r2SCAN run on Ga3AlN4 [P-43m, no. 215] finished: density = 5.45 g/cm³, energy above competing phases = 12 meV/atom, cohesive energy = 4.79 eV/atom
HSE06 run on La3Y5Al8O24 [Pm, no. 6] finished: theoretical band gap with spin-orbit coupling = 6.48 eV